zinc-blende InP (#216), Cu_In center, spin state with total moment 2 μB for defect charge 0 and 1 μB for defect charge -1 / HISS + one-dimensional multiphonon theory with HSE06 coupling (remark: from an extrapolated curve; near or past the s-wave limit, so it only shows fast capture; such values missed their lab check badly, and real capture can be far faster) / direct multiphonon hole capture cross-section at 300 K, charge state -1 5.9e-14 cm²